DFT results

trigonal Mn₂TiO₆ in P-31m, T/K = 600
functional: r²SCAN+U
50% thermal conductivity accumulation frequency: 121 cm^-1
90% thermal conductivity accumulation frequency: 332 cm^-1

monoclinic YBiO₄ in C2/c
functional: DFT-r2SCAN
electron Fröhlich coupling constant: 1.33
electron polaron binding energy: 74 meV
electron polaron mass: 0.47 m₀
hole Fröhlich parameter αh: 4.01
polaronic binding energy of a hole: 233 meV
polaron effective mass mp* (holes): 8.8 m₀

monoclinic CuMg₂InSe₄ in Cm
functional: r²SCAN+rVV10
first-neighbor distance r(Cu–Se): 2.43 Å
first-neighbor distance r(Mg–Se): 2.51 Å
first-neighbor distance r(In–Se): 2.57 Å

C14H26CdN2O12 in P-1, electrons
functional: r²SCAN + SOC
remark: The electrons are so heavy that they may hop rather than move in bands, which the calculation assumes
maximum PF/τ at 300 K: 6.0 ×10¹⁰ W/(m K² s)
maximum PF/τ at 600 K: 6.2 ×10¹⁰ W/(m K² s)
maximum PF/τ at 900 K: 5.2 ×10¹⁰ W/(m K² s)